First-principles data

crystal & case & theory & Wiberg bond order between gallium and the coordinated carboxyl oxygen & WBI(Ga–N_amine) & minimum gallium–water Wiberg bond index & maximum gallium–water bond order (Wiberg) \\
\hline
aqueous [Ga(C$_5$H$_{10}$NO$_2$S)(H$_2$O)$_4$]²⁺ ion & octahedral, singlet, ligand bound by 1 amine N and 1 carboxyl O; ligand, in any protonation state: L-methioninate & ωB97M-V/SMD//B3LYP-D4 with no outer waters & 0.48 & 0.44 & 0.37 & 0.39 \\